Simulation summary

When Ga$_{2}$AuBaGe (P4mm) is calculated with r2SCAN, the states at Fermi level with spin-orbit coupling is 0.37 per eV per atom. When Sc4In2O (I4/mmm) is calculated with r2SCAN, the absorption of a small sphere in water (400 to 700 nm) is 20 μm²/μm³ and the absorption of a small sphere in water (700 to 1350 nm) is 5.2 μm²/μm³. We ran HSE06 on Tb6RhBr10 (P-1) (remark: 4f levels left out) and found that its calculated least direct gap is 0.53 eV. We ran r2SCAN on MgPt5Ga (P4/mmm) and found that its mean Bader charge (Mg) is 1.67 e, its mean Bader charge (Pt) is -0.51 e and its mean Bader charge (Ga) is 0.86 e. We ran r2SCAN on SmCo2Ge2 (I4/mmm) (remark: 4f moments left out) and found that its log moment slope with log volume is 2.90 and its hydrostatic bulk modulus is 117 GPa. When ThPt4Ge12 (Im-3) is calculated with r2SCAN, the mean Bader charge (Th) is 1.93 e, the mean Bader charge (Pt) is -1.01 e and the mean Bader charge (Ge) is 0.18 e. When In$_{2}$Sr$_{3}$Ge$_{2}$ (Immm) is calculated with r2SCAN, the unscreened plasma energy of free electrons is 2.41 eV, the least unscreened plasma energy over polarisations is 0.92 eV, the lowest plasmon is 0.65 eV, the interband onset is 0.70 eV, the width of clear window above plasmon is 0.05 eV and the sunlight absorbed by an opaque piece is 57 %. We ran r2SCAN on Ti$_{3}$C (Immm) and found that its mean Bader basin volume (Ti) is 14.5 Å³ and its mean Bader basin volume (C) is 14.9 Å³.